Relaxed structures from a DFT study of the reaction Si2H6(g) → Si2H5* + H* (dissociative adsorption) at the two atoms of one dimer (bare Si and bare Si) on clean Ge(001)-2×1, with its top layer of Si

They can include metastable forms and reference structures, such as a clean host or a free molecule. Learned potentials proposed many of the starting structures, and made any amorphous part.

A slab (Ge96H38Si18), relaxed in r2SCAN+rVV10 with the first 64 atoms held:
152
Lattice="16.001 0 0 0 16.001 0 0 0 27.5" pbc="T T F"
H 2 0.829 6
H 6 0.829 6
H 10.001 0.829 6
H 14.001 0.829 6
H 2 3.171 6
H 6 3.171 6
H 10.001 3.171 6
H 14.001 3.171 6
H 2 4.829 6
H 6 4.829 6
H 10.001 4.829 6
H 14.001 4.829 6
H 2 7.171 6
H 6 7.171 6
H 10.001 7.171 6
H 14.001 7.171 6
H 2 8.83 6
H 6 8.83 6
H 10.001 8.83 6
H 14.001 8.83 6
H 2 11.172 6
H 6 11.172 6
H 10.001 11.172 6
H 14.001 11.172 6
H 2 12.83 6
H 6 12.83 6
H 10.001 12.83 6
H 14.001 12.83 6
H 2 15.172 6
H 6 15.172 6
H 10.001 15.172 6
H 14.001 15.172 6
Ge 2 2 7
Ge 6 2 7
Ge 10.001 2 7
Ge 14.001 2 7
Ge 2 6 7
Ge 6 6 7
Ge 10.001 6 7
Ge 14.001 6 7
Ge 2 10.001 7
Ge 6 10.001 7
Ge 10.001 10.001 7
Ge 14.001 10.001 7
Ge 2 14.001 7
Ge 6 14.001 7
Ge 10.001 14.001 7
Ge 14.001 14.001 7
Ge 0 2 8.414
Ge 4 2 8.414
Ge 8.001 2 8.414
Ge 12.001 2 8.414
Ge 0 6 8.414
Ge 4 6 8.414
Ge 8.001 6 8.414
Ge 12.001 6 8.414
Ge 0 10.001 8.414
Ge 4 10.001 8.414
Ge 8.001 10.001 8.414
Ge 12.001 10.001 8.414
Ge 0 14.001 8.414
Ge 4 14.001 8.414
Ge 8.001 14.001 8.414
Ge 12.001 14.001 8.414
Ge 4.037 -0.001 9.834
Ge 7.964 0.001 9.834
Ge 12.052 0 9.814
Ge 15.949 0 9.814
Ge 4.045 4.001 9.814
Ge 7.951 4.002 9.814
Ge 12.033 4.002 9.841
Ge 15.952 3.999 9.833
Ge 4.034 8 9.83
Ge 7.967 8.001 9.83
Ge 12.057 7.999 9.81
Ge 15.944 8.002 9.81
Ge 4.05 11.999 9.814
Ge 7.956 12 9.814
Ge 12.049 12.001 9.833
Ge 15.968 11.998 9.84
Ge 10.023 0.005 11.123
Ge 2.01 3.991 11.116
Ge 9.973 4.008 11.136
Ge 1.971 8.001 11.113
Ge 10.03 7.999 11.113
Ge 2.028 11.991 11.135
Ge 9.991 12.009 11.118
Ge 1.978 15.995 11.123
Ge 14 0 11.341
Ge 5.999 3.998 11.333
Ge 14 8.001 11.343
Ge 6.002 12.003 11.333
Ge 6 0 11.367
Ge 13.995 4.009 11.378
Ge 6.001 8.001 11.352
Ge 14.007 11.992 11.379
Ge 1.996 1.995 12.494
Ge 9.995 2.002 12.501
Ge 1.971 5.996 12.468
Ge 9.998 6.014 12.508
Ge 2.002 9.986 12.508
Ge 10.028 10.004 12.471
Ge 2.006 13.998 12.5
Ge 10.004 14.007 12.495
Ge 5.997 2.014 12.83
Ge 13.995 1.989 12.834
Ge 5.996 5.99 12.812
Ge 13.991 6.025 12.849
Ge 6.005 10.011 12.812
Ge 14.008 9.977 12.85
Ge 6.003 13.987 12.83
Ge 14.005 14.013 12.834
Ge 0.123 1.888 14.135
Ge 11.866 1.907 14.14
Ge 3.87 2.105 14.133
Ge 8.119 2.114 14.142
Ge 3.844 5.893 14.057
Ge 8.12 5.916 14.122
Ge 0.13 6.13 14.147
Ge 11.868 9.87 14.148
Ge 3.881 10.087 14.123
Ge 8.156 10.107 14.059
Ge 3.881 13.887 14.142
Ge 8.13 13.897 14.132
Ge 0.134 14.094 14.139
Ge 11.876 14.114 14.136
Ge 11.857 6.145 14.167
Ge 0.142 9.858 14.167
Si 1.019 4.008 14.824
Si 10.963 4.025 14.845
Si 1.037 11.977 14.845
Si 10.982 11.993 14.824
Si 9.024 0.006 14.856
Si 2.974 15.996 14.855
Si 3.027 7.981 14.951
Si 8.97 8.02 14.962
Si 3.241 4.022 15.521
Si 8.76 11.98 15.52
Si 11.248 0.007 15.561
Si 8.739 4.022 15.552
Si 3.262 11.98 15.554
Si 0.752 15.994 15.561
Si 0.734 7.983 15.668
Si 11.269 8.018 15.673
H 5.473 5.986 16.736
H 3.968 7.895 16.718
H 8.074 8.087 16.705
H 6.585 10.007 16.789
Si 5.129 7.225 17.467
Si 6.919 8.745 17.484
H 4.636 6.924 18.832
H 7.438 9.003 18.848
